{"formula": "LuVFe5Al6", "sg": "#44", "xc": "DFT-PBE", "formation energy [eV per atom]": -0.35}
{"formula": "InAlPAs", "sg": "#25", "case": "-1.5% (001) biaxial strain", "xc": "PW91", "calculated band gap [eV]": 0.92}
{"formula": "Ta2NbCo9", "sg": "#164", "case": "+1% (10-10) biaxial strain", "xc": "DFT-PBE", "volume [Å³ per atom]": 12.1}
{"formula": "Sr3ZrRuO7", "sg": "I4mm", "xc": "DFT-r2SCAN", "net magnetic moment [μB per atom]": 0.18}
{"formula": "SnSi3C2Ge2", "sg": "#35", "case": "at p = 5 GPa", "xc": "DFT-r2SCAN", "lattice constant a [Å]": 6.241, "lattice constant b [Å]": 7.646, "lattice constant c [Å]": 5.232, "density [g/cm³]": 4.952, "mean distance to the nearest neighbour [Å]": 2.056}
{"formula": "Al3C2Si", "sg": "#194", "xc": "DFT-r2SCAN", "formation energy [eV per atom]": 0.10}
{"formula": "Mn2SSe", "sg": "P4mm", "case": "+1.5% biaxial strain in the (001) plane", "xc": "DFT-r2SCAN", "largest spin moment on one atom [μB]": 3.884}
{"formula": "Ge5Si7", "sg": "#156", "xc": "Tersoff (force field)", "remark": "without LO-TO splitting", "highest zone-center phonon frequency [cm⁻¹]": 521}
{"formula": "Gd2CoGa8", "sg": "#123", "xc": "PBE+U", "volume [Å³ per atom]": 18.6}
{"formula": "PdAu3Sn", "sg": "P3m1", "case": "-1.5% biaxial strain in the (0001) plane", "xc": "DFT-PBE", "remark": "doubtful", "energy relative to the unstrained cell [meV/atom]": 3.792}
{"formula": "RhAl2", "sg": "#123", "xc": "MACE-MPA-0 (machine-learned potential)", "elastic constant C44 [GPa]": 58.64}
{"formula": "Li2Pt", "sg": "#191", "case": "with the lattice vectors of Li2Zn", "xc": "PET-OMat-S (machine-learned potential)", "bulk modulus [GPa]": 44}
{"formula": "SiGe", "sg": "#166", "case": "+3% biaxial strain in (10-10), no Poisson relaxation", "xc": "DFT-HSE06", "remark": "doubtful: the step to a band edge, which was taken from another method's bands, may not hold here", "calculated band gap [eV]": 0.63, "lab value": "Si0.5Ge0.5 (alloy, amorphous): optical gap 1.43 eV (film, hydrogenated a-Si,Ge:H, about 50 at.% Ge, magnetron sputtered, Tauc plot)"}
{"formula": "InGaS2", "sg": "#187", "case": "with the lattice vectors of InGaSe2", "xc": "PBE+D3(BJ)", "calculated smallest direct gap [eV]": 0.533}
{"formula": "Co3Ge2S2", "sg": "R-3m", "case": "-1.2% uniaxial strain along [0001]", "xc": "DFT-PBEsol", "lattice constant a [Å]": 5.117, "lattice constant c [Å]": 12.15, "density [g/cm³]": 6.982, "mean distance to the nearest neighbour [Å]": 2.230, "shortest distance from Co to its first shell of neighbours [Å]": 2.113, "longest distance from Co to its first shell of neighbours [Å]": 2.113}
{"formula": "Ga3N2Sb", "sg": "#156", "case": "+2.25% (0001) biaxial strain", "xc": "rev-vdW-DF2", "energy relative to the unstrained cell [meV/atom]": 12.46, "mean in-plane stress, positive in tension [GPa]": 5.189}
{"formula": "Hf4N3", "sg": "#139", "xc": "r2SCAN+D3(BJ)", "volume [Å³ per atom]": 13.1}
{"formula": "Zr2WMo3N6", "sg": "#156", "xc": "PET-OMat-S (machine-learned potential)", "lowest optical phonon at the zone centre (negative if imaginary) [cm⁻¹]": 81.64}
{"formula": "AgZn2GaO4", "sg": "#10", "case": "at p = 2 GPa", "xc": "HSE06@PBE", "calculated band gap [eV]": 1.98}
{"formula": "YInF6", "sg": "#123", "case": "-1.5% (110) biaxial strain", "xc": "HSE06@PBE", "calculated smallest direct gap [eV]": 7.326}
{"formula": "Sb3InSe2Te4", "case": "2D form, in-plane uniaxial ε = +1.5%, ⊥ shortest lattice translation", "xc": "DFT-PBE", "calculated smallest direct gap [eV]": 0.816}
{"formula": "LaNiGa2", "sg": "Cmmm", "xc": "PET-OMat-S (machine-learned potential)", "volume [Å³ per atom]": 20.0}
{"formula": "ReMnPt4Ga2", "sg": "#166", "xc": "DFT-PBEsol", "spin polarisation near the Fermi level [%]": -8.14, "largest spin moment on one atom [μB]": 3.622}
{"formula": "Al4PAs3", "sg": "#25", "xc": "GW (G0W0 from PBE)", "calculated smallest direct gap [eV]": 2.042}